Ho2ReB6 [Pbam], (100) surface, ending in B over half a plane of B and Ho
functional: DFT-r2SCAN
outward shift δz of outer B atoms with respect to mid-slab: -0.34 Å

(100) NbFeSb half-Heusler surface, outermost layer a half layer of Fe, subsurface NbSb
functional: DFT-r2SCAN
outward shift δz of outer Fe atoms with respect to mid-slab: -0.36 Å